Computed values

Q: What does ωB97X-D3(BJ) give for gaseous GaCp3⁻ (doublet, anion of: tris(cyclopentadienyl)gallium)?
A: The zero-point energy is 6.776 eV.

Task: estimate the r²SCAN result for vacant N site near the junction of Si$_{2}$N$_{2}$O with the (001) surface of Si (depth 3.3 Å from interface 1 into amorphous Si$_{2}$N$_{2}$O, site bonded to 3 Si, E$_{F}$ at VBM(Si), relative to gas-phase N$_{2}$ molecules) (remark: one site in one model; not checked against measurements).
Answer: formation energy (charge +1) 4.27 eV, formation energy (charge 0) 4.49 eV and formation energy (charge -1) 5.31 eV

Q: What does r2SCAN with HSE06 band edges give for nitrogen in an interstitial position (N$_\text{i}$) in luzonite Ga$_{0.75}$Al$_{0.25}$As (ordered alloy, at the chemical-potential limit that minimizes the defect formation energy, μ_N = -2.01 eV referenced to the element) (remark: a lower state may be missing; the defect may not keep this charge in a larger cell; not checked against measurements)?
A: The formation energy with Fermi level at valence band top (charge +3) is 5.22 eV and the formation energy with Fermi level at valence band top (charge +2) is 4.40 eV.

Task: estimate the HSE result for Al on In's site next to Ga on In's site in bixbyite In2O3 (space group Ia-3) (charge +1, spin 1/2, on the In site with 6 O at a mean 2.18 Å and the In site with 6 O at a mean 2.19 Å, about C1 symmetry, nucleus: O with 4 In at 2.12 to 2.27 Å, 2.71 Å from the atom with the most spin).
Answer: principal ¹⁷O hyperfine value (smallest in size) 2.27 MHz, principal ¹⁷O hyperfine value (middle in size) 2.61 MHz, principal ¹⁷O hyperfine value (largest in size) -29.2 MHz and core-polarization part of the isotropic ¹⁷O hyperfine coupling 8.91 MHz

Task: estimate the HSE result for the magnesium-copper pair (Mg$_\text{Al}$–Cu$_\text{i}$) in corundum (Al$_{2}$O$_{3}$) (charge +1, spin 1/2, about C1 symmetry, nucleus: O with 4 Al at 1.93 to 2.07 Å and 1 Cu at 1.95 Å, 1.95 Å from the atom with the most spin).
Answer: isotropic ¹⁷O hyperfine coupling a -33.5 MHz, axial ¹⁷O hyperfine coupling b (A∥ = a + 2b) -14.5 MHz, quadrupole coupling eQVzz/h of ¹⁷O 2.42 MHz, field-gradient asymmetry η 0.57, net spin on the atom (in its Voronoi cell) 0.075 electrons and net s spin on the atom (in its PAW sphere) 0.004 electrons

Q: What does rev-vdW-DF2//r2SCAN+rVV10 give for Ge(110):H (one H per top Ge atom) after 4.4 nm⁻² of the H is displaced by Cl (cell area 1.36 nm²) (remark: r2SCAN+rVV10 missed its lab check on level shifts)?
A: The shift of the vacuum level from the unmodified surface (against the potential deep in the slab) is 1.11 eV.

Q: What does HSE06 on r2SCAN geometries give for an O atom (bonded to 2 In and 2 Zn at 2.00 to 2.37 Å) in In-Ga-Zn oxide (amorphous, 1:1:4 metal atomic ratio) (pristine structure from quench run 6) (remark: such values missed their lab check; a learned potential made the glass)?
A: The quadrupole coupling C_Q of ¹⁷O is 2.94 MHz.

Task: estimate the HSE result for rhenium incorporated on the tin sublattice in rutile tin dioxide (space group P4_2/mnm) (lowest formation energy configuration for each q) (remark: the supercell may bias an open shell's anisotropy; not checked against measurements).
Answer: change in formation energy at a hydrostatic volume change of -1.5% (charge +2, Fermi level at the valence band top) -93 meV, change in formation energy at a hydrostatic volume change of +1.5% (charge +2, Fermi level at the valence band top) 85 meV, change in formation energy at -2% biaxial strain in the (001) plane (charge +2, Fermi level at the valence band top) -237 meV, change in formation energy at +2% biaxial strain in the (001) plane (charge +2, Fermi level at the valence band top) 167 meV, change in formation energy at -1% strain under uniaxial stress along [100] (charge +2, Fermi level at the valence band top) -27 meV and change in formation energy at +1% strain under uniaxial stress along [100] (charge +2, Fermi level at the valence band top) 18 meV